{"formula": "Cd3Zn3Se3Te2S", "sg": "No. 8", "xc": "DFT-PBE", "remark": "doubtful: it includes the strain energy of another functional's geometry", "E_f [eV per atom]": -0.56}
{"formula": "TiIn3", "sg": "No. 44", "xc": "DFT-PBEsol", "E_f [eV per atom]": -0.07}
{"formula": "Pb3SiGe2Cl18", "sg": "No. 155", "xc": "MACE-MPA-0+D3(BJ) (machine-learned potential)", "E_f [eV per atom]": -1.15}
{"formula": "Cd2HgSe2S", "sg": "No. 156", "xc": "DFT-PBE", "E_f [eV per atom]": -0.48}